SCAN run on SbAlNAs (P3m1) finished: volume per atom = 20.3 Å3/atom